Calculated properties

| Formula | Symmetry | Functional | Nearest-neighbour Rh–Cu distance [Å] | Nearest-neighbour Zr–Rh distance [Å] |
|---|---|---|---|---|
| ZrRh2Cu | Fm-3m | r2SCAN | 2.69 | 2.69 |